PBE0-D3(BJ) predicts that the gas-phase reaction ZrCl4(NH2Me) → ZrCl4 + MeNH2 has a Zr-N bond length to the leaving ligand in the reactant of 2.419 Å, a summed Wiberg-Mayer bond order to the departing ligand of 0.33, a relaxed force constant of the breaking bond of 87 N/m, an atoms-in-molecules (AIM) charge on the leaving ligand in the reactant of 0.09 e and a De to unrelaxed fragments of 140 kJ/mol.
PBE0-D3(BJ) predicts that the gas-phase reaction Zr(NH2)4 → Zr(NH2)3 + NH2 has a Zr-N bond length to the leaving ligand in the reactant of 2.047 Å, a summed Wiberg-Mayer bond order to the departing ligand of 1.02, a relaxed force constant of the breaking bond of 282 N/m, an atoms-in-molecules (AIM) charge on the leaving ligand in the reactant of -0.62 e and a De to unrelaxed fragments of 441 kJ/mol.
PBE0-D3(BJ) gives the gas-phase reaction ZrF4(NMe3) → ZrF4 + NMe3 a Zr-N bond length to the leaving ligand in the reactant of 2.464 Å, a summed Wiberg-Mayer bond order to the departing ligand of 0.26, a relaxed force constant of the breaking bond of 81 N/m, an atoms-in-molecules (AIM) charge on the leaving ligand in the reactant of 0.10 e and a De to unrelaxed fragments of 139 kJ/mol.
PBE0-D3(BJ) gives the gas-phase reaction Zr(NH2)(OMe)3 → Zr(OMe)3 + NH2 a Zr-N bond length to the leaving ligand in the reactant of 2.052 Å, a summed Wiberg-Mayer bond order to the departing ligand of 0.98, a relaxed force constant of the breaking bond of 287 N/m, an atoms-in-molecules (AIM) charge on the leaving ligand in the reactant of -0.63 e and a De to unrelaxed fragments of 432 kJ/mol.
PBE0-D3(BJ) gives the gas-phase reaction ZrCp(NEtMe)3 → ZrCp(NEtMe)2 + NEtMe a Zr-N bond length to the leaving ligand in the reactant of 2.071 Å, a summed Wiberg-Mayer bond order to the departing ligand of 0.90, a relaxed force constant of the breaking bond of 256 N/m, an atoms-in-molecules (AIM) charge on the leaving ligand in the reactant of -0.61 e and a De to unrelaxed fragments of 377 kJ/mol.
PBE0-D3(BJ) gives the gas-phase reaction ZrCl3(NHEt) → ZrCl3 + NHEt a Zr-N bond length to the leaving ligand in the reactant of 1.974 Å, a summed Wiberg-Mayer bond order to the departing ligand of 1.17, a relaxed force constant of the breaking bond of 357 N/m, an atoms-in-molecules (AIM) charge on the leaving ligand in the reactant of -0.46 e and a De to unrelaxed fragments of 424 kJ/mol.
PBE0-D3(BJ) predicts that the gas-phase reaction ZrCl3(NCO) → ZrCl3 + NCO has a Zr-N bond length to the leaving ligand in the reactant of 2.001 Å, a summed Wiberg-Mayer bond order to the departing ligand of 0.92, a relaxed force constant of the breaking bond of 330 N/m, an atoms-in-molecules (AIM) charge on the leaving ligand in the reactant of -0.62 e and a De to unrelaxed fragments of 515 kJ/mol.
PBE0-D3(BJ) gives the gas-phase reaction ZrCl3(NSi2H6) → ZrCl3 + NSi2H6 (NSi2H6: disilylamido) a Zr-N bond length to the leaving ligand in the reactant of 2.004 Å, a summed Wiberg-Mayer bond order to the departing ligand of 1.03, a relaxed force constant of the breaking bond of 262 N/m, an atoms-in-molecules (AIM) charge on the leaving ligand in the reactant of -0.51 e and a De to unrelaxed fragments of 483 kJ/mol.
PBE0-D3(BJ) gives the gas-phase reaction Zr(NHtBu)4 → Zr(NHtBu)3 + NHtBu a Zr-N bond length to the leaving ligand in the reactant of 2.057 Å, a summed Wiberg-Mayer bond order to the departing ligand of 0.97, a relaxed force constant of the breaking bond of 265 N/m, an atoms-in-molecules (AIM) charge on the leaving ligand in the reactant of -0.61 e and a De to unrelaxed fragments of 421 kJ/mol.